Computed values

LaY3Al4O12 in #155 / r²SCAN / 3p orbital population per Al atom (occupied states) 0.6 / occupied Al 3p band center relative to the valence band maximum -3.92 eV / 2p orbital population per O atom (occupied states) 5.0 / occupied O 2p band center relative to the valence band maximum -2.24 eV
Y3GeTe2 in #71 / r2SCAN+rVV10 / ε′(633 nm) 8.3 / ε″(633 nm) 9.0
Ba2Pt2Ge in #15 / r²SCAN / 400–700 nm absorption cross section per volume of a sphere in water in the small-particle limit 19 μm²/μm³ / 700–1350 nm absorption cross section per volume of a sphere in water in the small-particle limit 4.7 μm²/μm³
LaAgI4 in C2/m / r2SCAN+rVV10 / electron effective mass 1.80 m₀